Computed values

At the Boltzmann equation in r2SCAN level, Cu$_{3}$In$_{3}$Se$_{2}$S$_{4}$ (space group P$\bar{4}$m2) (temperature: 300) shows a directionally averaged lattice thermal conductivity κ$_{L}$ at 300 K from the r2SCAN phonon BTE of 7.01 W m⁻¹ K⁻¹, a lowest principal lattice thermal conductivity at 300 K from the phonon Boltzmann equation with r2SCAN force constants of 5.59 W m⁻¹ K⁻¹, a r2SCAN Boltzmann-transport lattice thermal conductivity anisotropy (highest/lowest direction) at 300 K of 1.38, a mean fractional phonon linewidth ⟨Γ/ω⟩ at T = 300 K from r²SCAN of 2.6 % and a fractional contribution of intermode tunnelling to κ$_{ph}$ at T = 300 K from the phonon Boltzmann equation in r2SCAN of 2.00 %. According to Boltzmann equation in r2SCAN, ScNb$_{3}$O$_{6}$ (space group P6$_{3}$22) (temperature: 300) has a directionally averaged lattice thermal conductivity κ$_{L}$ at 300 K from the r2SCAN phonon BTE of 26.16 W m⁻¹ K⁻¹, a lowest principal lattice thermal conductivity at 300 K from the phonon Boltzmann equation with r2SCAN force constants of 11.67 W m⁻¹ K⁻¹, a r2SCAN Boltzmann-transport lattice thermal conductivity anisotropy (highest/lowest direction) at 300 K of 2.86, a mean ratio of phonon line width to phonon frequency at 300 K (DFT-BTE, r2SCAN) of 0.66 % and a fractional contribution of intermode tunnelling to κ$_{ph}$ at T = 300 K from the phonon Boltzmann equation in r2SCAN of 1.57 %. According to Boltzmann equation in r2SCAN, AuInGeTe$_{4}$ (space group I$\bar{4}$) (temperature: 300) has a directionally averaged lattice thermal conductivity κ$_{L}$ at 300 K from the r2SCAN phonon BTE of 0.96 W m⁻¹ K⁻¹, a lowest principal lattice thermal conductivity at 300 K from the phonon Boltzmann equation with r2SCAN force constants of 0.78 W m⁻¹ K⁻¹, a r2SCAN Boltzmann-transport lattice thermal conductivity anisotropy (highest/lowest direction) at 300 K of 1.36, a mean ratio of phonon line width to phonon frequency at 300 K (DFT-BTE, r2SCAN) of 3.60 % and a fractional contribution of intermode tunnelling to κ$_{ph}$ at T = 300 K from the phonon Boltzmann equation in r2SCAN of 6.25 %. According to Boltzmann equation in r2SCAN+rVV10, NiW$_{2}$Se$_{4}$Cl$_{2}$ (space group P$\bar{3}$m1) (temperature: 300) (remark: without scattering by spins) has a directionally averaged lattice thermal conductivity κ$_{L}$ at 300 K from the r2SCAN phonon BTE of 27.95 W m⁻¹ K⁻¹, a lowest principal lattice thermal conductivity at 300 K from the phonon Boltzmann equation with r2SCAN force constants of 0.70 W m⁻¹ K⁻¹ and a r2SCAN+rVV10 anisotropy ratio (max/min) of the lattice thermal conductivity at 300 K of 59.2. At the Boltzmann equation in r2SCAN level, NaInSn3Ge2 (space group P21212) (temperature: 300) shows a directionally averaged lattice thermal conductivity κ$_{L}$ at 300 K from the r2SCAN phonon BTE of 1.65 W m⁻¹ K⁻¹, a lowest principal lattice thermal conductivity at 300 K from the phonon Boltzmann equation with r2SCAN force constants of 1.39 W m⁻¹ K⁻¹, a r2SCAN Boltzmann-transport lattice thermal conductivity anisotropy (highest/lowest direction) at 300 K of 1.38, a mean ratio of phonon line width to phonon frequency at 300 K (DFT-BTE, r2SCAN) of 3.30 % and a fractional contribution of intermode tunnelling to κ$_{ph}$ at T = 300 K from the phonon Boltzmann equation in r2SCAN of 7.09 %. At the Boltzmann equation in r2SCAN level, MgZnO2 (space group P3m1) (temperature: 300) shows a directionally averaged lattice thermal conductivity κ$_{L}$ at 300 K from the r2SCAN phonon BTE of 45.91 W m⁻¹ K⁻¹, a lattice thermal conductivity along the least conductive direction at 300 K (r2SCAN) of 35.5 W m⁻¹ K⁻¹, a r2SCAN Boltzmann-transport lattice thermal conductivity anisotropy (highest/lowest direction) at 300 K of 1.44, a mean ratio of phonon line width to phonon frequency at 300 K (DFT-BTE, r2SCAN) of 0.85 % and a fractional contribution of intermode tunnelling to κ$_{ph}$ at T = 300 K from the phonon Boltzmann equation in r2SCAN of 0.25 %. At the Boltzmann equation in r2SCAN+rVV10 level, Cd$_{2}$ZnBe$_{7}$Te$_{10}$ (space group P$\bar{4}$m2) (temperature: 300) shows a directionally averaged lattice thermal conductivity κ$_{L}$ at 300 K from the r2SCAN phonon BTE of 8.00 W m⁻¹ K⁻¹, a lattice thermal conductivity along the least conductive direction at 300 K (dispersion-corrected r2SCAN) of 2.83 W m⁻¹ K⁻¹, a r2SCAN+rVV10 anisotropy ratio (max/min) of the lattice thermal conductivity at 300 K of 3.7, a mean relative phonon linewidth at 300 K (dispersion-corrected r2SCAN) of 0.9 % and a fractional contribution of intermode tunnelling to κ$_{ph}$ at T = 300 K from the phonon Boltzmann equation in r2SCAN of 2.11 %. According to Boltzmann equation in r2SCAN+rVV10, ZrTeSe$_{2}$ (space group P2$_{1}$/m) (temperature: 300) (remark: without scattering by electrons) has a directionally averaged lattice thermal conductivity κ$_{L}$ at 300 K from the r2SCAN phonon BTE of 4.30 W m⁻¹ K⁻¹, a lowest principal lattice thermal conductivity at 300 K from the phonon Boltzmann equation with r2SCAN force constants of 1.07 W m⁻¹ K⁻¹ and a r2SCAN Boltzmann-transport lattice thermal conductivity anisotropy (highest/lowest direction) at 300 K of 6.82. According to Boltzmann equation in r2SCAN, NaCoGe$_{2}$O$_{6}$ (space group C2/m) (temperature: 300) has a directionally averaged lattice thermal conductivity κ$_{L}$ at 300 K from the r2SCAN phonon BTE of 8.75 W m⁻¹ K⁻¹, a lattice thermal conductivity along the least conductive direction at 300 K (r2SCAN) of 1.30 W m⁻¹ K⁻¹, a κ$_{L}$,max/κ$_{L}$,min (r2SCAN, 300 K) of 10.6, a mean fractional phonon linewidth ⟨Γ/ω⟩ at T = 300 K from r²SCAN of 2.4 % and a fractional contribution of intermode tunnelling to κ$_{ph}$ at T = 300 K from the phonon Boltzmann equation in r2SCAN of 4.54 %. Experiment gives HfO2 (monoclinic, P21/c) a thermal conductivity of 1.14 W/(m K). At the Boltzmann equation in r2SCAN level, hafnia (space group Pmn2$_{1}$) (temperature: 300, grain: 20) shows a directionally averaged lattice thermal conductivity κ$_{L}$ at 300 K from the r2SCAN phonon BTE of 13.14 W m⁻¹ K⁻¹, a lowest principal lattice thermal conductivity at 300 K from the phonon Boltzmann equation with r2SCAN force constants of 10.29 W m⁻¹ K⁻¹, a r2SCAN Boltzmann-transport lattice thermal conductivity anisotropy (highest/lowest direction) at 300 K of 1.43, a mean ratio of phonon line width to phonon frequency at 300 K (DFT-BTE, r2SCAN) of 2.00 %, a fractional contribution of intermode tunnelling to κ$_{ph}$ at T = 300 K from the phonon Boltzmann equation in r2SCAN of 2.00 % and a r²SCAN κ$_{l}$,avg at T = 300 K and grain size d = 20 nm of 5.1 W m⁻¹ K⁻¹. According to Boltzmann equation in r2SCAN+rVV10, Cs$_{2}$TlAs$_{7}$ (space group P2$_{1}$2$_{1}$2$_{1}$) (temperature: 300) has a directionally averaged lattice thermal conductivity κ$_{L}$ at 300 K from the r2SCAN phonon BTE of 0.20 W m⁻¹ K⁻¹, a lowest principal lattice thermal conductivity at 300 K from the phonon Boltzmann equation with r2SCAN force constants of 0.17 W m⁻¹ K⁻¹, a r2SCAN Boltzmann-transport lattice thermal conductivity anisotropy (highest/lowest direction) at 300 K of 1.29, a mean relative phonon linewidth at 300 K (dispersion-corrected r2SCAN) of 5.6 % and an off-diagonal share of the phonon thermal conductivity at 300 K (r2SCAN including dispersion interactions) of 51 %. According to Boltzmann equation in r2SCAN, manganese silicon nitride (space group I$\bar{4}$2d) (temperature: 300) (remark: without scattering by spins) has a directionally averaged lattice thermal conductivity κ$_{L}$ at 300 K from the r2SCAN phonon BTE of 58.22 W m⁻¹ K⁻¹, a lattice thermal conductivity along the least conductive direction at 300 K (r2SCAN) of 56.0 W m⁻¹ K⁻¹ and a r2SCAN Boltzmann-transport lattice thermal conductivity anisotropy (highest/lowest direction) at 300 K of 1.12. At the Boltzmann equation in r2SCAN level, lead aluminate (space group P2$_{1}$) (temperature: 300) shows a directionally averaged lattice thermal conductivity κ$_{L}$ at 300 K from the r2SCAN phonon BTE of 2.19 W m⁻¹ K⁻¹, a lowest principal lattice thermal conductivity at 300 K from the phonon Boltzmann equation with r2SCAN force constants of 2.07 W m⁻¹ K⁻¹, a r2SCAN Boltzmann-transport lattice thermal conductivity anisotropy (highest/lowest direction) at 300 K of 1.15, a mean fractional phonon linewidth ⟨Γ/ω⟩ at T = 300 K from r²SCAN of 2.6 % and a fractional contribution of intermode tunnelling to κ$_{ph}$ at T = 300 K from the phonon Boltzmann equation in r2SCAN of 26.00 %. According to Boltzmann equation in r2SCAN, BaSnS3 (space group Pnma) (temperature: 300) has a directionally averaged lattice thermal conductivity κ$_{L}$ at 300 K from the r2SCAN phonon BTE of 2.46 W m⁻¹ K⁻¹, a lowest principal lattice thermal conductivity at 300 K from the phonon Boltzmann equation with r2SCAN force constants of 1.96 W m⁻¹ K⁻¹, a r2SCAN Boltzmann-transport lattice thermal conductivity anisotropy (highest/lowest direction) at 300 K of 1.71, a mean ratio of phonon line width to phonon frequency at 300 K (DFT-BTE, r2SCAN) of 2.50 % and a fractional contribution of intermode tunnelling to κ$_{ph}$ at T = 300 K from the phonon Boltzmann equation in r2SCAN of 7.00 %. According to Boltzmann equation in r2SCAN, Al2Ta6O11 (space group P-3m1) (temperature: 300) has a directionally averaged lattice thermal conductivity κ$_{L}$ at 300 K from the r2SCAN phonon BTE of 25.90 W m⁻¹ K⁻¹, a lowest principal lattice thermal conductivity at 300 K from the phonon Boltzmann equation with r2SCAN force constants of 17.93 W m⁻¹ K⁻¹, a r2SCAN Boltzmann-transport lattice thermal conductivity anisotropy (highest/lowest direction) at 300 K of 1.67, a mean ratio of phonon line width to phonon frequency at 300 K (DFT-BTE, r2SCAN) of 0.85 % and a fractional contribution of intermode tunnelling to κ$_{ph}$ at T = 300 K from the phonon Boltzmann equation in r2SCAN of 0.85 %. At the Boltzmann equation in r2SCAN level, Ba$_{3}$Al$_{2}$Sb$_{4}$ (space group C2/c) (temperature: 300) shows a directionally averaged lattice thermal conductivity κ$_{L}$ at 300 K from the r2SCAN phonon BTE of 0.85 W m⁻¹ K⁻¹, a lowest principal lattice thermal conductivity at 300 K from the phonon Boltzmann equation with r2SCAN force constants of 0.70 W m⁻¹ K⁻¹, a r2SCAN Boltzmann-transport lattice thermal conductivity anisotropy (highest/lowest direction) at 300 K of 1.43, a mean ratio of phonon line width to phonon frequency at 300 K (DFT-BTE, r2SCAN) of 2.18 % and a fractional contribution of intermode tunnelling to κ$_{ph}$ at T = 300 K from the phonon Boltzmann equation in r2SCAN of 15.70 %. At the Boltzmann equation in r2SCAN+rVV10 level, Sn$_{4}$Se$_{3}$S (space group Pm) (temperature: 300) shows a directionally averaged lattice thermal conductivity κ$_{L}$ at 300 K from the r2SCAN phonon BTE of 1.63 W m⁻¹ K⁻¹, a lowest principal lattice thermal conductivity at 300 K from the phonon Boltzmann equation with r2SCAN force constants of 0.82 W m⁻¹ K⁻¹, a r2SCAN Boltzmann-transport lattice thermal conductivity anisotropy (highest/lowest direction) at 300 K of 3.47, a mean ratio of phonon line width to phonon frequency at 300 K (DFT-BTE, r2SCAN) of 1.87 % and a fractional contribution of intermode tunnelling to κ$_{ph}$ at T = 300 K from the phonon Boltzmann equation in r2SCAN of 5.12 %. At the Boltzmann equation in r2SCAN+rVV10 level, barium polonide (space group P6$_{3}$/mmc) (temperature: 300) shows a directionally averaged lattice thermal conductivity κ$_{L}$ at 300 K from the r2SCAN phonon BTE of 2.52 W m⁻¹ K⁻¹, a lowest principal lattice thermal conductivity at 300 K from the phonon Boltzmann equation with r2SCAN force constants of 2.30 W m⁻¹ K⁻¹, a r2SCAN Boltzmann-transport lattice thermal conductivity anisotropy (highest/lowest direction) at 300 K of 1.29, a mean ratio of phonon line width to phonon frequency at 300 K (DFT-BTE, r2SCAN) of 1.27 % and a fractional contribution of intermode tunnelling to κ$_{ph}$ at T = 300 K from the phonon Boltzmann equation in r2SCAN of 4.51 %. At the Boltzmann equation in r2SCAN level, beryllium silicate (space group Pmn2$_{1}$) (temperature: 300) shows a directionally averaged lattice thermal conductivity κ$_{L}$ at 300 K from the r2SCAN phonon BTE of 70.45 W m⁻¹ K⁻¹, a lowest principal lattice thermal conductivity at 300 K from the phonon Boltzmann equation with r2SCAN force constants of 56.69 W m⁻¹ K⁻¹, a r2SCAN Boltzmann-transport lattice thermal conductivity anisotropy (highest/lowest direction) at 300 K of 1.52, a mean ratio of phonon line width to phonon frequency at 300 K (DFT-BTE, r2SCAN) of 0.40 % and a fractional contribution of intermode tunnelling to κ$_{ph}$ at T = 300 K from the phonon Boltzmann equation in r2SCAN of 0.43 %. According to Boltzmann equation in r2SCAN, MgOs$_{2}$O$_{6}$ (space group P4$_{2}$/mnm) (temperature: 300, grain: 50) (remark: without scattering by spins) has a directionally averaged lattice thermal conductivity κ$_{L}$ at 300 K from the r2SCAN phonon BTE of 23.63 W m⁻¹ K⁻¹, a lowest principal lattice thermal conductivity at 300 K from the phonon Boltzmann equation with r2SCAN force constants of 23.17 W m⁻¹ K⁻¹, a r2SCAN Boltzmann-transport lattice thermal conductivity anisotropy (highest/lowest direction) at 300 K of 1.06 and a r²SCAN κ$_{l}$,avg at T = 300 K and grain size d = 50 nm of 8.9 W m⁻¹ K⁻¹. Measurements on As2Te3 (C2/m) find a thermal conductivity of 0.025 W/(cm K) (300 K, lattice part). According to Boltzmann equation in r2SCAN+rVV10, monoclinic arsenic tritelluride (temperature: 300) has a directionally averaged lattice thermal conductivity κ$_{L}$ at 300 K from the r2SCAN phonon BTE of 1.27 W m⁻¹ K⁻¹, a lowest principal lattice thermal conductivity at 300 K from the phonon Boltzmann equation with r2SCAN force constants of 0.57 W m⁻¹ K⁻¹, a r2SCAN Boltzmann-transport lattice thermal conductivity anisotropy (highest/lowest direction) at 300 K of 3.95, a mean ratio of phonon line width to phonon frequency at 300 K (DFT-BTE, r2SCAN) of 2.84 % and a fractional contribution of intermode tunnelling to κ$_{ph}$ at T = 300 K from the phonon Boltzmann equation in r2SCAN of 10.75 %. At the Boltzmann equation in r2SCAN level, Ge2SiO6 (space group P42/mnm) (temperature: 300) shows a directionally averaged lattice thermal conductivity κ$_{L}$ at 300 K from the r2SCAN phonon BTE of 36.37 W m⁻¹ K⁻¹, a lattice thermal conductivity along the least conductive direction at 300 K (r2SCAN) of 33.4 W m⁻¹ K⁻¹, a r2SCAN Boltzmann-transport lattice thermal conductivity anisotropy (highest/lowest direction) at 300 K of 1.27, a mean ratio of phonon line width to phonon frequency at 300 K (DFT-BTE, r2SCAN) of 0.74 % and a fractional contribution of intermode tunnelling to κ$_{ph}$ at T = 300 K from the phonon Boltzmann equation in r2SCAN of 1.36 %. According to Boltzmann equation in r2SCAN, Zn$_{3}$Sb$_{2}$Se$_{6}$ (space group I$\bar{4}$3m) (temperature: 300) has a directionally averaged lattice thermal conductivity κ$_{L}$ at 300 K from the r2SCAN phonon BTE of 3.33 W m⁻¹ K⁻¹, a lowest principal lattice thermal conductivity at 300 K from the phonon Boltzmann equation with r2SCAN force constants of 3.33 W m⁻¹ K⁻¹, a r2SCAN Boltzmann-transport lattice thermal conductivity anisotropy (highest/lowest direction) at 300 K of 1.00, a mean ratio of phonon line width to phonon frequency at 300 K (DFT-BTE, r2SCAN) of 0.80 % and a fractional contribution of intermode tunnelling to κ$_{ph}$ at T = 300 K from the phonon Boltzmann equation in r2SCAN of 4.00 %. At the Boltzmann equation in r2SCAN+rVV10 level, HfSe$_{2}$S (space group P2$_{1}$/m) (temperature: 300) shows a directionally averaged lattice thermal conductivity κ$_{L}$ at 300 K from the r2SCAN phonon BTE of 2.11 W m⁻¹ K⁻¹, a mean relative phonon linewidth at 300 K (dispersion-corrected r2SCAN) of 5.2 % and a fractional contribution of intermode tunnelling to κ$_{ph}$ at T = 300 K from the phonon Boltzmann equation in r2SCAN of 7.00 %.